Calculated properties

LDA predicts that Cd$_2$Sr$_2$SiGe [P4mm] (remark: doubtful) has a polarization-averaged intraband plasma energy of 1.986 eV, an ω$_p$ (basal plane) of 2.360 eV, an orientation-averaged ρλ product of 64.97 10⁻¹⁶ Ω m², a resistivity–mean free path product in the basal plane of 48.47 10⁻¹⁶ Ω m² and a product of resistivity and electron mean free path along the c direction of 203.8 10⁻¹⁶ Ω m².
r²SCAN gives BaGeAs [P-6m2] a polarization-averaged intraband plasma energy of 4.655 eV, an ω$_p$ (basal plane) of 5.160 eV, a free-carrier plasma energy in the c direction of 3.430 eV, an orientation-averaged ρλ product of 18.10 10⁻¹⁶ Ω m², a resistivity–mean free path product in the basal plane of 15.32 10⁻¹⁶ Ω m² and a product of resistivity and electron mean free path along the c direction of 28.39 10⁻¹⁶ Ω m².